compound, space group, case, functional, remark, result
Pt3Pd2Ga (010) surface, C2/m, t_film = 4.2 Å, HSE06, doubtful: it includes the strain energy of another functional's geometry, surface energy per unit area 1.7 J/m2
WN2, Fd-3m, "V substituting for W, 6.25% V", r2SCAN, -, "lattice parameter a 8.487 Å; doped-site bond distance d_avg, averaged over the 4 nearest neighbours 1.793 Å; ΔV/V (per-atom volumes) -0.582 %"
Sc4CoCu3, P4/mmm, -, PBEsol, -, wavenumber of the lowest-lying optical phonon at the Brillouin zone centre (negative if imaginary) 74.50 cm⁻¹
Mg3Y3IrPt2, P31m, -, PBEsol, -, density of states N(E) averaged over approximately EF ± 0.4 eV 0.664 states/eV per atom
Ta5Al3, Fmmm, "Hf substituting for Ta (14-fold site), 1 in 20", HSE03, -, density of states N(E) averaged over approximately EF ± 0.4 eV 0.424 states/eV per atom
ordered BaSn0.75Ge0.25O3, P1, -, SevenNet-0+D3(BJ) (machine-learned potential), -, polycrystalline shear modulus in the Voigt-Reuss-Hill approximation 25.32 GPa; E_Hill 64.70 GPa; maximum zone-centre phonon frequency ω_max of the modelled cell 738.2 cm⁻¹; Poisson's ratio (Hill) 0.278; polycrystalline P-wave velocity 3.962 km s⁻¹; polycrystalline transverse sound velocity 2.198 km s⁻¹
MoCr4Pt, F-43m, "Fe_Cr center, substitution level 1/16", BEEF-vdW, doubtful, energy of substitution -0.1 eV
TaMoReS6, -, two-dimensional crystal, vdW-DF3-opt1, -, computed widest band gap in the vicinity of the Fermi level 1.172 eV; computed highest occupied to lowest unoccupied eigenvalue gap 1.172 eV
LaNiAgSi2 (100) surface, P4/nmm, t_film = 4.2 Å, vdW-DF3-opt1, doubtful, density of states N(E) averaged over approximately EF ± 0.2 eV 0.515 states/eV per atom
ordered Cd0.4Zn0.6S0.2Se0.8, C2, -, PET-OMAD-S (machine-learned potential), -, wavenumber of the lowest-lying optical phonon at the Brillouin zone centre (negative if imaginary) 56.98 cm⁻¹
Y2PdGe, Amm2, -, PBEsol+DMFT, -, largest long-lived d-shell local moment in the paramagnetic state 0.000 μB; instantaneous d-shell moment (maximum over sites) 0.764 μB; quasiparticle mass renormalisation 1.003
L12 Ni3Ge (311) surface, Pm-3m, t_film = 6.4 Å, HSE06, doubtful: it includes the strain energy of another functional's geometry, surface energy per unit area 2.1 J/m2